At the DFT-HSE06 level, a near-interfacial C_i defect in the Al2O3-on-4H-SiC(0001) structure (2.8 Å into the amorphous Al2O3 from interface 1, the Si face, (0001), of 4H-SiC against Al2O3, bonded to 1 Al + 2 O at charge +2, bonded to 2 Al + 1 H + 1 O at charge -2) (remark: one site in one model; a metastable level; its rebonding leaves an atom further out short of a bond; the defect moves or rebonds away from this site; this method missed its lab check; includes rebonding) shows an ε_vert(+1 → 0) − E_VBM of 4H-SiC of 3.32 eV, an ionic relaxation energy in charge state 0 after a vertical transition from charge state +1 of 2.37 eV and a ΔQ = (Σ mi ΔR_i²)^½ between charge states +1 and 0 of 9.5 amu^½ Å.

According to DFT-HSE06, an O vacancy near the SiO2 interface on the polar faces of 4H-SiC (model 3) (C-face (000-1) 4H-SiC/a-SiO2 interface 2, site 4.4 Å into the SiO2, bonded to 2 Si) (remark: one site in one model; a metastable level; this method missed its lab check) has an ε_vert(+2 → +1) − E_VBM of 4H-SiC of 3.04 eV, an ionic relaxation energy in charge state +1 after a vertical transition from charge state +2 of 2.47 eV and a ΔQ = (Σ mi ΔR_i²)^½ between charge states +2 and +1 of 3.5 amu^½ Å.